First-principles data

With r2SCAN, we obtain for Al4FeCr [P4/mmm] a plasma frequency of 1.97 eV, a vF,rms of 4.45 ×10⁵ m/s, a ρ0λ product of 61.3 ×10⁻¹⁶ Ω m², a min. plasma freq. of 0.36 eV, a max. plasma freq. of 2.40 eV and a product of resistivity and electron mean free path along the most favourable axis of 41.7 ×10⁻¹⁶ Ω m². Calculations on Ga2Cu5Sr [Immm] with r2SCAN yield a plasma frequency of 5.60 eV, a vF,rms of 7.04 ×10⁵ m/s, a ρ0λ product of 11.6 ×10⁻¹⁶ Ω m², a min. plasma freq. of 4.77 eV, a max. plasma freq. of 6.40 eV and a product of resistivity and electron mean free path along the most favourable axis of 9.20 ×10⁻¹⁶ Ω m². Calculations on AgPt2Si4 [R-3m] with r2SCAN yield a plasma frequency of 5.28 eV, a vF,rms of 8.01 ×10⁵ m/s, a ρ0λ product of 15.1 ×10⁻¹⁶ Ω m², a min. plasma freq. of 3.09 eV, a max. plasma freq. of 6.08 eV and a product of resistivity and electron mean free path along the most favourable axis of 11.6 ×10⁻¹⁶ Ω m². Calculations on Al3Y2 [Fdd2] with r2SCAN yield a plasma frequency of 2.67 eV, a vF,rms of 2.93 ×10⁵ m/s, a ρ0λ product of 21.9 ×10⁻¹⁶ Ω m², a min. plasma freq. of 1.99 eV, a max. plasma freq. of 3.06 eV and a product of resistivity and electron mean free path along the most favourable axis of 17.4 ×10⁻¹⁶ Ω m². Calculations on La5Ir2Sb [I4/mcm] with r2SCAN yield a plasma frequency of 2.18 eV, a vF,rms of 2.62 ×10⁵ m/s, a ρ0λ product of 29.3 ×10⁻¹⁶ Ω m², a min. plasma freq. of 1.66 eV, a max. plasma freq. of 2.40 eV and a product of resistivity and electron mean free path along the most favourable axis of 24.9 ×10⁻¹⁶ Ω m². With r2SCAN+rVV10, we obtain for MnZrTe4 [P2/m] a plasma frequency of 2.92 eV, a vF,rms of 4.48 ×10⁵ m/s, a ρ0λ product of 28.5 ×10⁻¹⁶ Ω m², a min. plasma freq. of 2.31 eV, a max. plasma freq. of 3.30 eV and a product of resistivity and electron mean free path along the most favourable axis of 21.6 ×10⁻¹⁶ Ω m². Calculations on Ca2PtSn [P21/m] with r2SCAN yield a plasma frequency of 2.38 eV, a vF,rms of 4.34 ×10⁵ m/s, a ρ0λ product of 41.8 ×10⁻¹⁶ Ω m², a min. plasma freq. of 1.04 eV, a max. plasma freq. of 3.76 eV and a product of resistivity and electron mean free path along the most favourable axis of 17.6 ×10⁻¹⁶ Ω m². Calculations on Sn3ZnNi4Y2 [P-4m2] with r2SCAN yield a plasma frequency of 4.24 eV, a vF,rms of 4.48 ×10⁵ m/s, a ρ0λ product of 12.8 ×10⁻¹⁶ Ω m², a min. plasma freq. of 3.63 eV, a max. plasma freq. of 4.52 eV and a product of resistivity and electron mean free path along the most favourable axis of 11.2 ×10⁻¹⁶ Ω m². With r2SCAN, we obtain for Zr2Ru3Ga2 [C2/m] a plasma frequency of 3.07 eV, a vF,rms of 3.21 ×10⁵ m/s, a ρ0λ product of 18.7 ×10⁻¹⁶ Ω m², a min. plasma freq. of 2.39 eV, a max. plasma freq. of 3.90 eV and a product of resistivity and electron mean free path along the most favourable axis of 12.2 ×10⁻¹⁶ Ω m². Calculations on Ga4Ni13Sc6 [Im-3m] with r2SCAN yield a plasma frequency of 2.79 eV, a vF,rms of 3.06 ×10⁵ m/s and a ρ0λ product of 20.8 ×10⁻¹⁶ Ω m². With r2SCAN, we obtain for Pd7ScBa2P3 [I-4m2] a plasma frequency of 3.32 eV, a vF,rms of 4.78 ×10⁵ m/s, a ρ0λ product of 22.3 ×10⁻¹⁶ Ω m², a min. plasma freq. of 1.45 eV, a max. plasma freq. of 3.93 eV and a product of resistivity and electron mean free path along the most favourable axis of 16.0 ×10⁻¹⁶ Ω m². With r2SCAN, we obtain for Ba4InSn3 [Pmm2] a plasma frequency of 1.75 eV, a vF,rms of 3.48 ×10⁵ m/s, a ρ0λ product of 63.3 ×10⁻¹⁶ Ω m², a min. plasma freq. of 0.30 eV, a max. plasma freq. of 2.21 eV and a product of resistivity and electron mean free path along the most favourable axis of 40.2 ×10⁻¹⁶ Ω m². Calculations on AlZn2Au4Sc [R-3m] with r2SCAN yield a plasma frequency of 6.38 eV, a vF,rms of 8.77 ×10⁵ m/s, a ρ0λ product of 11.0 ×10⁻¹⁶ Ω m², a min. plasma freq. of 6.30 eV, a max. plasma freq. of 6.55 eV and a product of resistivity and electron mean free path along the most favourable axis of 10.7 ×10⁻¹⁶ Ω m². Calculations on MgAgAl2 [Cmcm] with r2SCAN yield a plasma frequency of 6.19 eV, a vF,rms of 9.70 ×10⁵ m/s, a ρ0λ product of 13.4 ×10⁻¹⁶ Ω m², a min. plasma freq. of 5.18 eV, a max. plasma freq. of 6.68 eV and a product of resistivity and electron mean free path along the most favourable axis of 11.7 ×10⁻¹⁶ Ω m². With r2SCAN, we obtain for Na2Au3Si2 [C2/m] a plasma frequency of 4.29 eV, a vF,rms of 8.64 ×10⁵ m/s, a ρ0λ product of 25.0 ×10⁻¹⁶ Ω m², a min. plasma freq. of 2.84 eV, a max. plasma freq. of 5.03 eV and a product of resistivity and electron mean free path along the most favourable axis of 18.6 ×10⁻¹⁶ Ω m². Calculations on ZnFr3F6 [Fm-3m] with r2SCAN yield a plasma frequency of 1.52 eV, a vF,rms of 2.34 ×10⁵ m/s, a ρ0λ product of 50.7 ×10⁻¹⁶ Ω m² and a spin polarization of the current of -100 %. Calculations on AuTi [P4/mmm] with r2SCAN yield a plasma frequency of 5.88 eV, a vF,rms of 5.48 ×10⁵ m/s, a ρ0λ product of 8.17 ×10⁻¹⁶ Ω m², a min. plasma freq. of 5.28 eV, a max. plasma freq. of 6.15 eV and a product of resistivity and electron mean free path along the most favourable axis of 7.65 ×10⁻¹⁶ Ω m². With r2SCAN, we obtain for Cr6Ti7 [C2/m] a plasma frequency of 1.35 eV, a vF,rms of 1.16 ×10⁵ m/s, a ρ0λ product of 33.9 ×10⁻¹⁶ Ω m², a min. plasma freq. of 0.90 eV, a max. plasma freq. of 1.58 eV and a product of resistivity and electron mean free path along the most favourable axis of 26.9 ×10⁻¹⁶ Ω m². Calculations on Pt2Rh5Mn [I4/mmm] with r2SCAN yield a plasma frequency of 3.88 eV, a vF,rms of 2.60 ×10⁵ m/s, a ρ0λ product of 9.39 ×10⁻¹⁶ Ω m², a min. plasma freq. of 3.87 eV, a max. plasma freq. of 3.90 eV and a product of resistivity and electron mean free path along the most favourable axis of 9.37 ×10⁻¹⁶ Ω m². Calculations on Al2Cu2Ni [C2/c] with r2SCAN yield a plasma frequency of 5.96 eV, a vF,rms of 7.04 ×10⁵ m/s, a ρ0λ product of 10.4 ×10⁻¹⁶ Ω m², a min. plasma freq. of 5.19 eV, a max. plasma freq. of 7.01 eV and a product of resistivity and electron mean free path along the most favourable axis of 8.28 ×10⁻¹⁶ Ω m². With r2SCAN+rVV10, we obtain for GaMgLa2Se5 [Cmc2_1] a plasma frequency of 2.24 eV, a vF,rms of 4.56 ×10⁵ m/s, a ρ0λ product of 50.9 ×10⁻¹⁶ Ω m², a min. plasma freq. of 0.61 eV, a max. plasma freq. of 3.62 eV and a product of resistivity and electron mean free path along the most favourable axis of 20.8 ×10⁻¹⁶ Ω m². With r2SCAN, we obtain for CaLa5Ir4 [C2/m] a plasma frequency of 2.66 eV, a vF,rms of 4.01 ×10⁵ m/s, a ρ0λ product of 29.3 ×10⁻¹⁶ Ω m², a min. plasma freq. of 2.27 eV, a max. plasma freq. of 3.15 eV and a product of resistivity and electron mean free path along the most favourable axis of 21.1 ×10⁻¹⁶ Ω m². With r2SCAN, we obtain for Zn9CaSr2 [R-3m] a plasma frequency of 4.82 eV, a vF,rms of 6.87 ×10⁵ m/s, a ρ0λ product of 15.6 ×10⁻¹⁶ Ω m², a min. plasma freq. of 4.44 eV, a max. plasma freq. of 5.00 eV and a product of resistivity and electron mean free path along the most favourable axis of 14.7 ×10⁻¹⁶ Ω m². Calculations on VMo3 [Fm-3m] with r2SCAN yield a plasma frequency of 7.44 eV, a vF,rms of 8.11 ×10⁵ m/s and a ρ0λ product of 7.54 ×10⁻¹⁶ Ω m². Calculations on AgLaAs [P6_3/mmc] with r2SCAN yield a plasma frequency of 3.14 eV, a vF,rms of 3.31 ×10⁵ m/s, a ρ0λ product of 18.2 ×10⁻¹⁶ Ω m², a min. plasma freq. of 2.60 eV, a max. plasma freq. of 3.38 eV and a product of resistivity and electron mean free path along the most favourable axis of 16.1 ×10⁻¹⁶ Ω m². With r2SCAN, we obtain for Sr2ScPd3As4 [P-4m2] a plasma frequency of 2.99 eV, a vF,rms of 4.34 ×10⁵ m/s, a ρ0λ product of 28.4 ×10⁻¹⁶ Ω m², a min. plasma freq. of 1.16 eV, a max. plasma freq. of 3.57 eV and a product of resistivity and electron mean free path along the most favourable axis of 20.8 ×10⁻¹⁶ Ω m². With r2SCAN, we obtain for CuPt3Ba4 [Pmm2] a plasma frequency of 2.93 eV, a vF,rms of 5.62 ×10⁵ m/s, a ρ0λ product of 34.0 ×10⁻¹⁶ Ω m², a min. plasma freq. of 2.32 eV, a max. plasma freq. of 3.47 eV and a product of resistivity and electron mean free path along the most favourable axis of 26.1 ×10⁻¹⁶ Ω m². With r2SCAN, we obtain for Ni2KP2 [C2/m] a plasma frequency of 3.27 eV, a vF,rms of 5.30 ×10⁵ m/s, a ρ0λ product of 24.6 ×10⁻¹⁶ Ω m², a min. plasma freq. of 0.53 eV, a max. plasma freq. of 4.44 eV and a product of resistivity and electron mean free path along the most favourable axis of 13.5 ×10⁻¹⁶ Ω m². Calculations on Al3Zr5Sc [P6_3/mcm] with r2SCAN yield a plasma frequency of 3.14 eV, a vF,rms of 3.32 ×10⁵ m/s, a ρ0λ product of 17.4 ×10⁻¹⁶ Ω m², a min. plasma freq. of 2.48 eV, a max. plasma freq. of 4.16 eV and a product of resistivity and electron mean free path along the most favourable axis of 10.1 ×10⁻¹⁶ Ω m². With r2SCAN, we obtain for AlIrRhTi [F-43m] a plasma frequency of 3.24 eV, a vF,rms of 3.43 ×10⁵ m/s, a ρ0λ product of 16.6 ×10⁻¹⁶ Ω m² and a spin polarization of the current of 53 %. With r2SCAN+rVV10, we obtain for BiPdTe [P213] a plasma frequency of 3.48 eV, a vF,rms of 5.00 ×10⁵ m/s and a ρ0λ product of 21.6 ×10⁻¹⁶ Ω m². Calculations on ordered PtIn0.5Al0.5 [Pmmm] with r2SCAN yield a plasma frequency of 6.54 eV, a vF,rms of 10.0 ×10⁵ m/s, a ρ0λ product of 12.6 ×10⁻¹⁶ Ω m², a min. plasma freq. of 5.23 eV, a max. plasma freq. of 7.25 eV and a product of resistivity and electron mean free path along the most favourable axis of 10.9 ×10⁻¹⁶ Ω m².